Benchmark for NpFe4P12 (Im-3)

Net moment. Experiment gives 0.0794 μB (saturation moment per atom, filled skutterudite, single crystal, along [100], 5 K, easy axis, below 1 T). Calculations give 0.176 μB/atom with r2SCAN.